RPBE predicts that the (010) surface of Y3Ni3Si in Cmcm has a ΔE_CO* (RPBE) of -1.66 eV.

RPBE predicts that Zn₅Ca₂Si in Cmcm has a ΔE_CO* (RPBE) of -0.77 eV.

RPBE gives the (11-21) surface of RuB in P-6m2 a ΔE_CO* (RPBE) of -1.674 eV.

RPBE predicts that the (011) surface of AlNi₂Nd₂ in Immm has a ΔE_CO* (RPBE) of -1.72 eV.

RPBE gives the (111) surface of Ga₂Ta₃N in P4₁32 (slab: large) a ΔE_CO* (RPBE) of -1.69 eV.

RPBE gives the (110) surface of B2 PdAl in Pm-3m (slab: large) a ΔE_CO* (RPBE) of -0.32 eV.

RPBE predicts that the (311̄) surface of Sc₃S₄ in C2/m has a ΔE_CO* (RPBE) of -0.44 eV.

RPBE predicts that the (111) surface of SC16 gallium(III) arsenide has a ΔE_CO* (RPBE) of -0.02 eV.

RPBE predicts that the (010) surface of indium antimony telluride (In₃SbTe₂) in Immm (remark: relaxed again to a volume 9% larger than its try's) has a ΔE_CO* (RPBE) of -0.02 eV.

RPBE gives the (11-20) surface of In2Bi in P63/mmc (remark: relaxed again to a volume 10% larger than its try's) a ΔE_CO* (RPBE) of -0.01 eV, a ΔE_COOH* (RPBE) of 0.26 eV and a DFT-RPBE adsorption energy of CO relative to that of COOH of -0.28 eV.

RPBE predicts that the (001) surface of Re2Al in I4/mmm has a ΔE_CO* (RPBE) of -1.96 eV, a ΔE_COOH* (RPBE) of -1.96 eV and a DFT-RPBE adsorption energy of CO relative to that of COOH of 0.00 eV.

RPBE predicts that the (010) surface of ScTi4N5 in Immm has a ΔE_CO* (RPBE) of -0.33 eV.